{"compound": "Cd₅ZnS₃Te₃", "space_group": "Cm", "system": "point defect Ga_Cd (site 2 of 5), 1 of 15 replaced", "method": "DFT-HSE06", "remark": "doubtful", "substitution energy [eV]": 1.38}
{"compound": "Nb2GaC MAX phase", "space_group": "P63/mmc", "system": "Zr substituting for Nb, 1 in 16", "method": "DFT-HSE06", "substitution energy [eV]": -0.38}
{"compound": "Ni₂Ag₂Cu₂Al₉", "space_group": "P3m1", "system": "point defect Fe_Cu (site 2 of 2), 1 of 6 replaced", "method": "r2SCAN+rVV10", "substitution energy [eV]": -0.27}
{"compound": "Ag₃Al", "space_group": "C2/c", "system": "point defect Au_Ag (next to 8 Ag and 4 Al), 1 of 24 replaced", "method": "DFT-PBEsol", "substitution energy [eV]": -0.40}
{"compound": "In₆P₂As₃Sb", "space_group": "C2", "system": "point defect Se_P (site 1 of 2), 1 of 6 replaced", "method": "DFT-r2SCAN", "remark": "doubtful", "substitution energy [eV]": -0.16}
{"compound": "HfZrCu₂Sn₄", "space_group": "P4mm", "system": "point defect Sc_Zr, 1 of 4 replaced", "method": "r2SCAN+SOC", "remark": "doubtful: it includes the strain energy of another functional's geometry", "substitution energy [eV]": -0.11}
{"compound": "AgInSe₂", "space_group": "R3̄m", "system": "point defect Ga_In, 1 of 7 replaced", "method": "DFT-HSE06", "remark": "doubtful: it includes the strain energy of another functional's geometry", "substitution energy [eV]": 0.35}
{"compound": "Sc₈As₃PSe₄", "space_group": "R3̄m", "system": "point defect B_Se (site 1 of 2), 1 of 8 replaced", "method": "r2SCAN+SOC", "substitution energy [eV]": 3.27}
{"compound": "beta-BiI", "system": "point defect Cl_I (site 2 of 2), 1 of 12 replaced", "method": "SevenNet-0 (machine-learned potential)", "remark": "doubtful: it includes the strain energy of another functional's geometry", "substitution energy [eV]": -0.44}
{"compound": "beta-AgAlO₂", "system": "point defect Nb_Ag, 1 of 8 replaced", "method": "DFT-HSE06", "remark": "doubtful: it includes the strain energy of another functional's geometry", "substitution energy [eV]": 0.55}
{"compound": "InGa₅PAs₅", "space_group": "P2", "system": "point defect Se_As (site 3 of 3), 1 of 10 replaced", "method": "MACE-MPA-0+D3(BJ) (machine-learned potential)", "substitution energy [eV]": -0.31}
{"compound": "Pd₂Ge", "space_group": "P31m", "system": "point defect Sb_Pd (11-fold site), 1 of 18 replaced", "method": "PET-OMAD-S (machine-learned potential)", "remark": "doubtful: it relaxed to a cell whose proportions differ from the given one's by over 8%", "substitution energy [eV]": 1.69}
{"compound": "wurtzite ZnO", "space_group": "P6₃mc", "system": "point defect Rh_Zn, 1 of 18 replaced", "method": "DFT-HSE06", "remark": "doubtful: it includes the strain energy of another functional's geometry", "substitution energy [eV]": 3.34}
{"compound": "YRh4Si2", "space_group": "P42/mnm", "system": "Al substituting for Si, 1 in 8", "method": "DFT (LDA)", "remark": "doubtful: it includes the strain energy of another functional's geometry", "substitution energy [eV]": 0.79}
{"compound": "FeAl6", "space_group": "Cmcm", "system": "Co substituting for Al (site 3 of 3), 1 in 24", "method": "PET-OMat-S (machine-learned potential)", "substitution energy [eV]": 0.27}
{"compound": "m-LaNbO₄", "system": "point defect Ru_Nb, 1 of 4 replaced", "method": "DFT-r2SCAN", "substitution energy [eV]": 7.83}
{"compound": "W2TiMoS8", "space_group": "P3m1", "system": "Sb substituting for Mo, 1 in 4", "method": "PET-OMAD-S (machine-learned potential)", "remark": "doubtful: it includes the strain energy of another functional's geometry", "substitution energy [eV]": 5.38}
{"compound": "rock salt ScSe", "system": "point defect Pd_Sc, 1 of 16 replaced", "method": "DFT-PBEsol", "remark": "doubtful", "substitution energy [eV]": 1.48}
{"compound": "MgTiCu4In2", "space_group": "P4/mmm", "system": "Pd substituting for Cu, 1 in 16", "method": "DFT-r2SCAN", "substitution energy [eV]": -1.09}
{"compound": "Sc₃Rh₂In₃", "space_group": "P6̄2m", "system": "point defect Ru_Rh, 1 of 6 replaced", "method": "DFT-PBEsol", "substitution energy [eV]": 1.09}
{"compound": "TiSi2C3", "space_group": "Imm2", "system": "Al substituting for Si, 1 in 10", "method": "DFT-r2SCAN", "substitution energy [eV]": 1.53}
{"compound": "Mg2C3", "space_group": "Pnnm", "system": "Zn substituting for C (2-fold site), 1 in 24", "method": "revTPSS", "remark": "doubtful: it includes the strain energy of another functional's geometry", "substitution energy [eV]": 4.72}
{"compound": "HgZnO₂", "space_group": "I4̄2d", "system": "point defect Ag_Hg, 1 of 8 replaced", "method": "BEEF-vdW", "substitution energy [eV]": 0.78}
{"compound": "Ru₂IrCuAl₂", "space_group": "P4/mmm", "system": "point defect Au_Ru, 1 of 8 replaced", "method": "DFT-PBEsol", "remark": "doubtful", "substitution energy [eV]": -0.41}
{"compound": "NbNi₂Al", "space_group": "P6₃/mmc", "system": "point defect Cd_Al, 1 of 8 replaced", "method": "DFT-PBEsol", "substitution energy [eV]": 1.89}
{"compound": "stannite-type Cu₂HgSnS₄", "system": "point defect Ti_Sn, 1 of 4 replaced", "method": "WC", "remark": "doubtful: it includes the strain energy of another functional's geometry", "substitution energy [eV]": -2.43}
{"compound": "TiSn₂PtSe₈", "space_group": "P3m1", "system": "point defect In_Sn (site 1 of 2), 1 of 6 replaced", "method": "TM", "remark": "doubtful: it includes the strain energy of another functional's geometry", "substitution energy [eV]": 0.42}
{"compound": "Mg₂SeTe", "space_group": "R3m", "system": "point defect Cl_Se, 1 of 16 replaced", "method": "PET-OMat-S (machine-learned potential)", "substitution energy [eV]": 0.06}
{"compound": "KNa2BO3", "space_group": "Pmmn", "system": "Sr substituting for Na, 1 in 8", "method": "DFT-r2SCAN", "substitution energy [eV]": 0.85}
{"compound": "WO₃", "space_group": "Pbcm", "system": "point defect S_O (site 1 of 3), 1 of 24 replaced", "method": "r2SCAN+rVV10", "substitution energy [eV]": 3.66}
{"compound": "Sc₄Au₃Sn", "space_group": "R3̄m", "system": "point defect Ge_Sn, 1 of 4 replaced", "method": "DFT-PBEsol", "substitution energy [eV]": -0.30}
{"compound": "Ti₄GaGe₇", "space_group": "C2", "system": "point defect Pb_Ge (site 1 of 5), 1 of 28 replaced", "method": "DFT (LDA)", "remark": "doubtful: it includes the strain energy of another functional's geometry", "substitution energy [eV]": 1.65}